[r²SCAN+rVV10//rev-vdW-DF2] splitting of adsorbed MoOCl₄ into adsorbed MoOCl₃ and one Cl adatom on the Si-terminated (112) face of tetragonal MoSi₂ precovered with chlorine at an areal density of 6.5 atoms/nm², surface cell area 1.24 nm² (remark: the same calculation in rev-vdW-DF2 missed its lab check on clean surfaces' barriers; the saddle has no imaginary mode on a rigid slab; the surface itself rearranges; the layer rearranges into a higher form than its reference, and a lower one may exist; may include a further rebuilding of the surface; any barrier to entering the layer is left out): energy of the transition state relative to the gas-phase reactant = -0.86 eV
[rev-vdW-DF2] the reaction MoO2(acac)2* → MoO2(acac)* + acac* on Mo(110) precovered with 9.1 NH per nm², 1.75 nm² cell, acac: acetylacetonate (remark: this method missed its lab check on clean surfaces' barriers; the layer has a lower arrangement that the search missed; the barrier may be too high, as the path starts above the reactants' lowest state; the layer rearranges into a higher form than its reference, and a lower one may exist; any barrier to entering the layer is left out; only an estimate, as no saddle converged): energy of the transition state relative to the gas-phase reactant = -2.44 eV
[r²SCAN+rVV10//rev-vdW-DF2] elementary step N₂H₄* → 2 NH₂* on an Ir(111) slab with 1.2 EtCp/nm² precoverage, surface cell area 1.61 nm² (remark: the same calculation in rev-vdW-DF2 missed its lab check on clean surfaces' barriers; any barrier to entering the layer is left out): energy of the transition state relative to the gas-phase reactant = -1.20 eV
[optB88-vdW//rev-vdW-DF2] the reaction SiH2I2* → SiH2I* + I* on Ni/Si-terminated NiSi(111) precovered with 2.6 PF3 per nm², 1.16 nm² cell (remark: the same calculation in rev-vdW-DF2 missed its lab check on clean surfaces' barriers; the layer rearranges into a higher form than its reference, and a lower one may exist; any barrier to entering the layer is left out): energy of the transition state relative to the gas-phase reactant = -0.06 eV
[rev-vdW-DF2] reaction Pt(CH2CHCH2)2* → Pt(CH2CHCH2)* + CH2CHCH2* on Si-terminated PtSi(011) (axes b < a < c) precovered with 15.8 Si per nm², surface cell area 1.58 nm² (remark: this method missed its lab check on clean surfaces' barriers; the barrier may be far too high, as the path may not begin at the reactant's lowest pose; the surface itself rearranges; the search may have missed a lower arrangement of the layer): energy of the transition state relative to the gas-phase reactant = -2.27 eV
[rev-vdW-DF2] reaction HI* → H* + I* on Ru(0001) precovered with 1.9 (Cp) per nm², surface cell area 1.59 nm² (remark: this method missed its lab check on clean surfaces' barriers; any barrier to entering the layer is left out): energy of the transition state relative to the gas-phase reactant = -0.51 eV
[rev-vdW-DF2] SiH₄(a) → SiH₃(a) + H(a) on the Rh(111) surface with a preadsorbed fluorine density of 11.9 atoms/nm², surface cell area 1.01 nm² (remark: this method missed its lab check on clean surfaces' barriers): energy of the transition state relative to the gas-phase reactant = -0.24 eV
[rev-vdW-DF2] the reaction Co(Me-amd)2* → Co(CH3NC(CH2)NCH3)(Me-amd)* + H* on Si-terminated CoSi2(111) precovered with 8.1 H per nm², 1.49 nm² cell, Me-amd: N,N'-dimethylacetamidinate (remark: this method missed its lab check on clean surfaces' barriers; the layer has a lower arrangement that the search missed): energy of the transition state relative to the gas-phase reactant = -2.87 eV
[RPBE//rev-vdW-DF2] the reaction SiH3Cl* → SiH3* + Cl* on Si-terminated TaSi2(10-12) precovered with 7.9 CH3 per nm², 1.53 nm² cell (remark: the layer has a lower arrangement that the search missed; the barrier may be far too high, as the path may not begin at the reactant's lowest pose; the saddle has no imaginary mode on a rigid slab; the surface itself rearranges; further bonds break past the saddle): energy of the transition state relative to the gas-phase reactant = 1.94 eV, energy of the transition state less that on the clean surface, both relative to the gas = 1.86 eV
[RPBE//rev-vdW-DF2] elementary step Co(CH₂CHCH₂)(CO)₃* → Co(CH₂CHCH₂)(CO)₂* + CO* on CoSi(100) (Co/Si termination) precovered with 2.6 CH₂CHCH₂ per nm², surface cell area 1.56 nm² (remark: the barrier may be too high, as the path starts above the reactants' lowest state; any barrier to entering the layer is left out): energy of the transition state relative to the gas-phase reactant = 1.88 eV
[RPBE//rev-vdW-DF2] O loss from WOCl₄* to give WCl₄* and O* on the Si-terminated (112) facet of tetragonal-phase WSi₂ already carrying 18.5 W adatoms per nm², surface cell area 1.24 nm² (remark: the barrier may be far too high, as the path may not begin at the reactant's lowest pose; the saddle has no imaginary mode on a rigid slab; the layer is metastable; further bonds break past the saddle): energy of the transition state relative to the gas-phase reactant = -4.85 eV